Calculated properties

crystal & method & shortest N–Mo bond length between adsorbate and surface [Å] & d_N–H of the adsorbed species [Å] \\
\hline
Mo(111) with adsorbed NH₂ & rev-vdW-DF2 & 2.15 & 1.02 \\